Calculated properties

DFT (PBE) gives ZnBe$_{2}$Cd$_{2}$Mg$_{3}$S$_{8}$ (space group P2) (remark: doubtful: it includes the strain energy of another functional's geometry) an enthalpy of mixing ΔH$_{mix}$ from the Cmm2 end members Mg$_{3}$Cd$_{2}$Zn$_{3}$S$_{8}$ and Mg$_{3}$Cd$_{2}$Be$_{3}$S$_{8}$ of -7.285 meV/atom.